First-principles data

CoCrN2 [R3m]
functional: r²SCAN+SOC
magnetic polarization J (spin only): 0.05 T